Computed values

Compound	Functional	Result
N2 on the −3%-strained NaF(001) surface	CCSD(T) embedded in MP2 and periodic PBE-D3	binding energy 0.0746 eV
gate stack of 2 nm HfO2 on 1.25 nm SiO2 with isolated Zr dopants in the HfO2	VASP (HSE06 single points, Freysoldt)	binding energy 0.000 eV; log10 of the threshold drift in mV -0.887; log10 of the gate leakage in A/cm² -2.74; log10 of the telegraph noise in µV 1.95